Calculated properties

Crystal, Symmetry, System, Method, Volume [A^3/atom]
ZnPbP2, I-42d, +3% biaxial strain in the (001) plane, PET-OMat-S+D3(BJ) (machine-learned potential), 24.2
CoNiP, P4/nmm, -, HSE06, 10.8
Br6Na2PbSr, R3, -, PBEsol, 32.9
Sr2CaNi3Si6, C2/m, -, PBEsol, 18.0
NbNi2V3, Fmm2, -, PBEsol, 13.1
AuPtY2, Fm-3m, -, r²SCAN, 22.0
AlAs3Ga2, P3m1, -, GFN1-xTB (tight binding), 23.2
HRbS, P21/m, +0.75% (010) biaxial strain, LDA, 23.9